First-principles data

Mg2Cd3ZnTe6 (#115) / DFT (PBEsol) / hole mass (harmonic mean over directions) 0.249 m_e / shear modulus (Hill average) 14.17 GPa / Young's modulus (Hill average) 38.09 GPa / elastic constant C11 63.86 GPa / elastic constant C12 23.45 GPa
InAl2AsPSb (#5) / N12 / volume 25.0 Å³ per atom